First-principles data

* Li2HgSiSe4 [No. 121]: r2SCAN+rVV10 E_form -0.83 eV per atom
* AlGeTe [No. 166]: r2SCAN+rVV10 E_form -0.33 eV per atom
* Cd11Zn4PtTe16 [I-42m]: r2SCAN+rVV10 E_form -0.45 eV per atom
* Nb2BeSi [No. 38]: r2SCAN E_form -0.62 eV per atom
* hafnium diantimonide [No. 58]: r2SCAN E_form -0.47 eV per atom
* Li2MgVSi5O13 [No. 2]: r2SCAN E_form -2.85 eV per atom
* NaAg15Al16Te8Se24 [No. 1]: HSEsol E_form -0.69 eV per atom
* La2Au3Ge [No. 69]: r2SCAN E_form -0.92 eV per atom